According to LAK ΔSCF on r²SCAN geometries, a Zn atom (with a share of the trapped electrons; neighbours O at 2.00, 2.01 and 2.03 Å; nearest metal Zn at 2.58 Å; 3.85 Å from the defect) at interstitial H (charge -1; as a hydroxyl; nearest metals Zn at 2.5 Å, In at 2.5 Å, Zn at 2.6 Å, Zn at 2.6 Å and In at 2.7 Å) in amorphous In-Ga-Zn oxide (In:Ga:Zn = 1:1:4) (remark: not checked against measurements; a learned potential made the glass; it may ionize in a larger cell; metals trap two of the electrons, and in HSE06 such forms are almost never as stable as charge +1; includes a lasting rearrangement of the glass; without the cell's charged background, about 0.2 eV higher per unit of positive charge) has a ΔBE(Zn 2p) relative to the Zn mean in the defect-free film of -0.22 eV. At the DFT-HSE06 level, a Va_Si center in 3C-silicon carbide (3C polytype, charge +1, spin 1/2, about C2v symmetry, nucleus: Si with 4 C at 1.87 to 1.90 Å, 3.72 Å from the atom with the most spin, mean of 2 alike) (remark: a lower, rearranged state exists; the state is in doubt; may be spin-contaminated) shows a ∫(ρ↑ − ρ↓) dV over the atom's Voronoi cell of -0.002 electrons, a local s-channel spin population (PAW-sphere projection) of 0.001 electrons, a l = 1 component of the spin population in the atom's PAW sphere of 0.006 electrons and a d-projected spin magnetization within the atom's PAW sphere of -0.004 electrons. At the DFT-r2SCAN level, a Hf atom (bonded to 8 O at 2.08 to 2.38 Å; 3.2 Å into the monoclinic HfO2(010) from the electrode's outer plane) in a stack of O-enriched TiN(001)/monoclinic HfO2(010)/TiN(001) heterostructure (O excess of 7.5 nm⁻²) (remark: one small model of the interface) shows a ground-state QTAIM charge of Hf of 2.75 e and an increase in electron population on the core-hole atom from states within about 1 eV of the Fermi energy of 0.29. At the PBE0-D3(BJ)//ωB97X-D3(BJ) level, electron-induced heterolytic cleavage of gas-phase NCl into the N cation and the Cl anion (remark: not checked against measurements) shows a thermochemical threshold Eth(0 K) of 14.18 eV. According to PBEsol on r²SCAN geometries, Al_i in amorphous Ni55W45 (seeded in the largest open-volume sites and relaxed, site-averaged) (remark: not checked against measurements; a learned potential made the glass) has a heat of solution relative to bulk Al of -0.49 eV. According to r²SCAN-D4/SMD//B3LYP-D4, the aqueous cleavage of the Si-O bond of Si(OCH3)2(CH2OC(O)(CH2CH2CH3))-OCH3 by acid hydrolysis with H3O⁺ (3 additional explicit water molecules, 1 M etchant, associative mechanism) (remark: this method missed its lab check; probably too high, as the hydronium must stay beside the bond) has an effective activation Gibbs energy at 25 °C (maximum rise above the lowest preceding minimum, reactants included) of 64.9 kJ/mol and a log10 of the per-bond transition state theory rate in s⁻¹ at 25 °C in 1 M etchant of 1.4. According to PBEsol on r²SCAN geometries, the As knock-on in gallium arsenide (space group F-43m, cubic) (one simulation of a primary knock-on atom with 4 bonds to gallium, 0 K cell of 144 atoms, launched with 10.9 eV roughly 3° off [-1-1-1] and 3° from head-on toward a bonded neighbor, launch line passing 0.1 Å from the gallium atom 2.5 Å ahead) (remark: not checked against measurements) has a highest potential energy of any trajectory frame, referenced to the ideal crystal of 7.67 eV. According to DFT-PBEsol, t-phase (P42/nmc) HfO2 with Y and Si dopants on 6.25% and 3.12% of the cation sites and compensating vacancies on 1.56% of the O sublattice (zero pressure, one Hf29Y2SiO63 SQS) (remark: not checked against measurements) has a tr(ε∞)/3 of 5.06. According to PBEsol ΔSCF on r²SCAN+rVV10 geometries, an O atom (in C5O5W; bonded to C; one of 3 alike) of reacted W(CO)6 (split into C5O5W (on Ru) and CO (on Ru)) on uncovered (0001) face of ruthenium (coverage 0.99 × 10¹⁴ cm⁻²) (remark: its lab check passed, but had no case like this; other products may be lower) has an O 1s core-level binding energy (CLBE, Fermi-level reference, aligned to one measured peak) of 532.08 eV. At the r²SCAN+rVV10 level, Hf0.5Zr0.5O2:La (6.25 cat%) in the monoclinic P21/c phase with compensating V_O on 1.56% of sites (0% biaxial strain relative to the polar phase's (111) plane, lowest-energy orientation for this phase, one Hf15Zr15La2O63 SQS cell) (remark: not checked against measurements; the monoclinic phase is strongly distorted) shows a shortest pseudocubic lattice parameter of 4.951 Å, a length of the middle pseudocubic axis of 5.094 Å and a max(apc, bpc, cpc) of 5.297 Å. According to DFT-r2SCAN, the H_i–N_O complex in IGZO (space group P2/m, monoclinic) (Ga/Zn row ordering, q = 0, O site with Ga–O = 1.90 Å (×2) and Zn–O = 1.99–2.34 Å (×2)) has a Q_Zn (Bader, single atom at r = 2.0 Å from the defect centre) of 1.29 e, a ⟨q_Bader⟩ over 2 Ga atoms at 2.0 Å from the defect centre of 1.87 e, a Q_O (Bader, single atom at r = 2.4 Å from the defect centre) of -1.28 e, a ⟨q_Bader⟩ over 2 O atoms at 2.5 Å from the defect centre of -1.31 e, a Q_In (Bader, single atom at r = 2.8 Å from the defect centre) of 1.91 e and a Q_Zn (Bader, single atom at r = 3.1 Å from the defect centre) of 1.33 e. According to rev-vdW-DF2, CH3C(O)2CHC(CH2)O* dissociation to CH3C(O)2CC(CH2)O* + H* at the (211) surface of rhodium (remark: this method missed its lab check) has an activation energy (Ea) relative to the adsorbed reactant state of 0.77 eV. At the r²SCAN on r²SCAN+rVV10 geometries level, a surface Cu atom (bonded to 9 Cu, and to Si of the adsorbate; level with the adsorbate-free surface's top heavy atom; Cu-Cu 2.50 to 2.54 Å, Cu-adsorbate Si 2.78 Å) beside intact adsorbed SiCl2 on bare Cu(111) (coverage 1.14 per nm²) (remark: at best metastable, as a reacted form is lower) shows a ground-state QTAIM charge of Cu of 0.05 e and a Bader charge on Cu in the core-hole state, including the charge of the hole of 0.54 e. According to DFT-PBEsol, Si-doped wurtzite Al0.75Sc0.25N with Si on 18.8% of cation sites and charge-compensating vacancies on 6.25% of cation sites (zero stress, single Al24Sc12Si9N48 SQS, monodomain state) (remark: not checked against measurements) has a stiffness matrix element C11 of 292 GPa, a stiffness matrix element C12 of 142 GPa, a stiffness matrix element C13 of 111 GPa, a stiffness matrix element C33 of 183 GPa and a stiffness matrix element C44 of 99 GPa. At the ωB97M-V//ωB97X-D3(BJ) level, cleavage of the Os(OH)2–OH bond in gas-phase Os(OH)3 (remark: not checked against measurements; includes a large, rough spin-orbit shift; a ground state's spin is unsure) shows a dissociation energy at 0 K of 3.40 eV. At the r²SCAN+rVV10 level, Si(111), with one Cl on each top Si atom, after adsorbing 3.5 Cl per nm² (1.15 nm² cell) (remark: a rebuilt layer, which a real surface needn't reach; from a provisional projection) shows a ⟨ICOHP⟩ of Cl–Si bonds, added Cl bound to 1 Si of -6.91 eV and an ICOBI bond index of the Cl–Si bonds, averaged over added Cl with Si coordination number 1 of 0.85. At the optB86b-vdW on r²SCAN geometries level, Na impurity in iridium (space group Fm-3m, cubic) (remark: the same calculation in r2SCAN missed its lab check on differences between solutes) shows an activation energy for vacancy-mediated diffusion at equilibrium, referenced to the most stable site of 4.16 eV. According to HISS, As on O's site in monoclinic HfO2 (space group P21/c) (on the O site with 3 Hf neighbours at a mean 2.08 Å, net spin 0 μB at charge +7 and 1 μB at charge +6) (remark: it has rearranged away from the named sites; one charge is never the lowest (negative U); an unsure charge correction; such values missed their lab check) has a relaxation energy in charge state +7, from the equilibrium geometry of charge state +6 of 2.52 eV and a relaxation energy in charge state +6, from the equilibrium geometry of charge state +7 of 2.48 eV. According to DFT-r2SCAN, substitutional H on the O site in the Mo(110)/m-HfO2(010)/Mo(110) metal–insulator–metal stack (interface #1, 1.8 Å from the electrode's outermost atomic layer, first shell of 2 Hf and 2 Mo, 9.4×10¹³/cm²) (remark: one site in one model; the defect moves or rebonds away from this site; not checked against measurements) has an E_form (EF = electrode Fermi level, μ referenced to molecular H2 and O2) of 3.98 eV. At the RPBE level, the Al adatom on fcc Al(100) (ideal cut) (remark: the same calculation in r2SCAN missed its lab check) shows an energy barrier to migration of 0.22 eV and an activation energy of diffusion, formation plus migration of 0.60 eV. According to r²SCAN+rVV10, Al_S in free-standing monolayer 2H-MoS2 (remark: a lower bound, as the guest's own compounds aren't counted; not checked against measurements) has a formation energy of the neutral defect under Mo-rich conditions, with μ_Al referenced to fcc Al of 2.35 eV and a formation energy of the neutral defect under S-rich conditions, with μ_Al referenced to fcc Al of 3.74 eV. According to RPBE//rev-vdW-DF2, the reaction cyclo[CCCHCHCH]* → CHCHCCCH* on Co/Si-terminated CoSi(100) precovered with 16.2 Si per nm² (surface cell area 1.17 nm²) (remark: the barrier may be far too high, as the path may not begin at the reactant's lowest pose; the surface itself rearranges; the layer rearranges into a lower form than its reference; the layer is metastable) has a transition-state energy relative to that on the clean surface, both referenced to the gas phase of 0.24 eV. At the transition-state theory on optB88-vdW//r²SCAN+rVV10 level, the reaction HfCl4 → HfCl3* + Cl* at a full inhibitor layer of hexafluoroacetylacetone (enol) (bound by Hhfac → C5HO2F6* + ½ H2; 2.0 per nm²) on clean (110) facet of W (1.48 nm² surface unit cell, gas-phase pressure of 10 Pa) (remark: not checked against measurements; an unconfirmed saddle; with estimated vibrations) shows a log10(k_rev/s⁻¹) at 250 °C of 11.7 and a log10 of the site-normalized forward reaction rate in s⁻¹ at 250 °C, treating the reaction as irreversible of 4.1. At the transition-state theory on RPBE with r²SCAN+rVV10's prefactor level, an isolated Pd adatom on the bare TiN(100) surface (remark: the same calculation in r2SCAN+rVV10 missed its lab check on barriers; the program warned about an electronic state; only a scale, as the barrier is under 3 kT) shows a hopping rate per path in the easiest direction at 400 °C of 3e+10 s⁻¹. At the ωB97M-V//ωB97X-D3(BJ) level, the gas-phase dissociation PCl2(SH)⁺ → PCl(SH)⁺ + Cl (remark: not checked against measurements) shows a ΔE of dissociation at 0 K of 1.86 eV. At the DD-r²SCAN level, Hg on Ga's site in wurtzite GaN (space group P63mc) (net spin 2 μB at charge +1 and 1 μB at charge 0) shows a total mass-weighted distortion ΔQ (+1/0) of 2.69 amu^½ Å and a maximum atomic displacement between charge states +1 and 0 of 0.17 Å. At the DFT (LDA) level, perovskite SrTiO3 ((111) film clamped to the lattice of SrIrO3, space group Cc, pseudocubic axes a ≤ b ≤ c) (remark: the same calculation in PBEsol on the r2SCAN+rVV10 structure missed its lab check) shows an electronic contribution to the permittivity along a of 6.32, a high-frequency dielectric constant along b of 6.28 and an optical-frequency dielectric constant for E ∥ c of 6.28. According to PBE0-D3(BJ)//ωB97X-D3(BJ), the gas-phase dissociation CoCp(CNMe) → Co(CNMe) + Cp (CNMe: methyl isocyanide) (remark: not checked against measurements) has a dissociation energy at 0 K of 3.80 eV. At the DFT-r2SCAN level, wurtzite GaN doped with Sc (50% of all cation sites), with the dopants filling adjacent c-planes in sequence (no external stress, supercell composition Ga24Sc24N48) (remark: the same calculation in HSE06 missed its lab check) shows a calculated energy gap (counting any defect levels) of 2.82 eV. At the optB88-vdW//rev-vdW-DF2 level, the reaction O2* → 2 O* on Mo/N-terminated β-Mo2N(001) (remark: the same calculation in rev-vdW-DF2 missed its lab check; it probably has a faster way to split; no saddle, as the path falls straight to the products; a reactant or product has no intact minimum) shows an apparent activation energy along the proposed path, relative to the reactant in the gas phase of -3.07 eV. According to HSE06 on r²SCAN+rVV10 geometries, rock-salt ZnO doped with 4.17 at.% Mg (cation basis) (zero pressure, one Zn46Mg2O48 SQS) (remark: the same calculation in r2SCAN+rVV10 missed its lab check) has an energy above the wurtzite phase of 245.4 meV per formula unit. According to r²SCAN+rVV10 with HSE06 band edges, a B_i center in zinc-blende indium antimonide (chemical potentials referenced to the elemental phases) (remark: an unsure finite-size correction; a lower state may be missing; not checked against measurements) has a midgap formation energy of 3.37 eV and a thermodynamically stable charge state at EF = E_VBM + Eg/2 of 1 e.